## orthorhombic Sr$_3$SiO (space group Pnma, #62)
r²SCAN with spin–orbit coupling results
remark: The undoped crystal's own electrons and holes change the coefficient by 10 μV/K or more up to 10¹⁸ per cm³ at 600 K and up to 10¹⁹ at 900 K, and the second set's often at heavier doping and lower temperature too. Those values hang on the gap, and on giving electrons and holes the same relaxation time. r2SCAN usually makes a gap too narrow. HSE06 gives these bands a gap of 0.71 eV
intrinsic electrical conductivity divided by the relaxation time at 300 K: 7.5e-05 ×10¹⁸ per Ω m s
intrinsic electrical conductivity divided by the relaxation time at 600 K: 0.033 ×10¹⁸ per Ω m s
intrinsic electrical conductivity divided by the relaxation time at 900 K: 0.33 ×10¹⁸ per Ω m s

## CuScSb2S5 (space group Cmc21)
r²SCAN with spin–orbit coupling results
remark: The undoped crystal's own electrons and holes change the coefficient by 10 μV/K or more up to 10¹⁸ per cm³ at 900 K, and the second set's often at heavier doping and lower temperature too. Those values hang on the gap, and on giving electrons and holes the same relaxation time. r2SCAN usually makes a gap too narrow. HSE06 gives these bands a gap of 1.53 eV
σ$_{aa}$/τ at zero doping and T = 600 K: 0.00090 ×10¹⁸ per Ω m s
σ$_{aa}$/τ at zero doping and T = 900 K: 0.038 ×10¹⁸ per Ω m s
relaxation-time-normalized electrical conductivity of the undoped crystal parallel to the b axis at 600 K: 0.00036 ×10¹⁸ per Ω m s
relaxation-time-normalized electrical conductivity of the undoped crystal parallel to the b axis at 900 K: 0.015 ×10¹⁸ per Ω m s
c-axis electrical conductivity per relaxation time σ/τ of the undoped material at 600 K: 0.00022 ×10¹⁸ per Ω m s
c-axis electrical conductivity per relaxation time σ/τ of the undoped material at 900 K: 0.0075 ×10¹⁸ per Ω m s

## monoclinic Ag$_2$As$_3$ (space group C2/m, #12)
r²SCAN with spin–orbit coupling results
remark: The undoped crystal's own electrons and holes change the coefficient by 10 μV/K or more up to 10¹⁹ per cm³ at 600 K and up to 10²⁰ at 900 K, and the second set's often at heavier doping and lower temperature too. Those values, of which some even have their sign reversed, hang on the gap, and on giving electrons and holes the same relaxation time. r2SCAN usually makes a gap too narrow. HSE06 gives these bands a gap of 0.75 eV
intrinsic electrical conductivity divided by the relaxation time at 300 K: 0.0016 ×10¹⁸ per Ω m s
intrinsic electrical conductivity divided by the relaxation time at 600 K: 0.25 ×10¹⁸ per Ω m s
intrinsic electrical conductivity divided by the relaxation time at 900 K: 1.7 ×10¹⁸ per Ω m s

## monoclinic Sr$_3$Al$_2$P$_4$ (space group C2/c, #15)
HSE06 with spin–orbit coupling results
σ/τ (undoped, best-conducting axis, 900 K): 3.9e-05 ×10¹⁸ per Ω m s
relaxation-time-normalized conductivity at 900 K (undoped, second-highest principal value): 1.7e-05 ×10¹⁸ per Ω m s
undoped σ/τ along the least conducting axis at 900 K: 1.1e-05 ×10¹⁸ per Ω m s